We ran r2SCAN+U on orthorhombic InFeBa2O5 (Cmc21, No. 36) and found that its Pugh's ratio B/G is 2.41, its speed of longitudinal sound waves is 4.56 km s⁻¹, its shear sound velocity is 2.36 km s⁻¹, its average sound velocity is 2.64 km s⁻¹, its Debye temperature θD is 312 K and its κph,min is 0.82 W/(m·K).

We ran r2SCAN+U+rVV10 on monoclinic VCaKBr6 (C2/c, No. 15) and found that its hole effective mass along the c axis is 4.2 m_e, its b-axis hole effective mass is 6.9 m_e and its mh* along a is 11 m_e.

When AuCr4S8 (F-43m) is calculated with r²SCAN, the unscreened free-carrier plasma energy ħω_p is 2.13 eV, the lowest volume plasmon energy Ep is 20.45 eV, the total solar absorptance of an opaque surface is 65 %, the VLT (10 nm film) is 55 % and the average interband contribution to Im(ε) in the 800–2500 nm range is 15.

When C16H10Br2F4N6O2 (P-1) is calculated with r2SCAN+rVV10, the principal component of the electric field gradient at the oxygen site is -13.7 ×10²¹ V/m², the oxygen electric field gradient (EFG) asymmetry parameter is 0.47, the O NQCC (absolute value) is 8.50 MHz, the highest ν_NQR(O) is 2.45 MHz, the principal component of the electric field gradient at the bromine site is 85.5 ×10²¹ V/m² and the bromine electric field gradient (EFG) asymmetry parameter is 0.10.

When Sr2Pd3CuSn4 (P-4m2) is calculated with r²SCAN, the worst-axis ρ0λ is 33.1 ×10⁻¹⁶ Ω m².

When rhombohedral CuNi2Sc4 (R-3m, No. 166) is calculated with r²SCAN, the density of states at the Fermi energy is 0.70 per eV per atom.

As measured, SnCo2Sc (Fm-3m) has a saturation moment per atom of 0.255 μB (at 4.2 or 5 K). When hexagonal SnCo2Sc (P63/mmc, No. 194) is calculated with r²SCAN, the net magnetization is 0.00 Bohr magnetons per atom.

When tetragonal BiPd4As2 (P42/mnm, No. 136) is calculated with r²SCAN, the 4s-projected electron count per As site in the occupied bands is 1.7, the barycentre of the filled part of the As 4s band referenced to the Fermi energy is -11.71 eV, the 4p-projected electron count per As site in the occupied bands is 3.5 and the barycentre of the filled part of the As 4p band referenced to the Fermi energy is -4.47 eV.